First-principles data

r²SCAN run on Pd at the Σ7 (321)/[-111] symmetric tilt GB in bcc Mo, area per solute atom of 0.93 nm² (remark: this method missed its lab check) finished: segregation energy from a substitutional site in bulk Mo (negative if bound) (most stable site) = -1.12 eV
PBEsol run on beryllium segregated at the Mo(001)∥TiN(001) coincidence interface, one solute atom per 0.79 nm², with TiN strained -0.7% and -0.7% to fit a 8:9 surface-cell match at 45° rotation (remark: not checked against measurements; an idealized interface, with no sites tried inside the TiN) finished: segregation energy from a substitutional site in bulk Mo (negative if bound) (most stable site) = -1.96 eV